DFT results

We ran SCAN+rVV10 on CoSnCl<sub>6</sub> in R-3 and found that its average electron effective mass is 1.31 m_e.

We ran DFT (LDA) on Al4SeS3 in Cm and found that its m<sub>h</sub>* (harmonic average over directions) is 0.488 m_e.

We ran MACE-MPA-0 (machine-learned potential) on YNiCu in P-6m2 and found that its formation enthalpy is -0.32 eV per atom.

We ran DFT (LDA) on Mg<sub>2</sub>LaZn<sub>2</sub> in I4/mmm and found that its formation enthalpy is -0.21 eV per atom.

When BaSn<sub>2</sub> in P6<sub>3</sub>/mmc is calculated with DFT (r2SCAN) (remark: doubtful), the phonon resistivity ρ<sub>ph</sub> perpendicular to c at T = 300 K is 82.73 micro-ohm cm, the c-axis resistivity due to electron-phonon scattering at 300 K is 103.2 micro-ohm cm, the λ<sub>e</sub>-ph is 0.243 and the electron mean free path (EMFP) at 300 K is 10.47 nm.

When TiPtPd<sub>2</sub> in P4/mmm is calculated with WC (remark: doubtful: the average over energy may be far from the value at the Fermi level itself, and can even change the other way), the average DOS within approximately ±0.2 eV of the Fermi level is 0.411 states/eV per atom and the average Fermi velocity is 2.364 10⁵ m/s.

We ran rMS-RPBEl on CuSn<sub>2</sub> in R-3m (same cell size and shape as AuSn<sub>2</sub>) and found that its average DOS within approximately ±0.2 eV of the Fermi level is 0.486 states/eV per atom.

We ran DFT-PBEsol on Fr<sub>5</sub>HBr<sub>4</sub> in I4/m and found that its lowest Γ-point phonon frequency excluding acoustic modes (imaginary reported as negative) is -25.28 cm⁻¹, its orientationally averaged electronic relative permittivity ε<sub>r</sub>,∞ is 2.883, its orientationally averaged refractive index in the long-wavelength limit is 1.698 and its double refraction (n<sub>e</sub> − n<sub>o</sub>) is -0.005.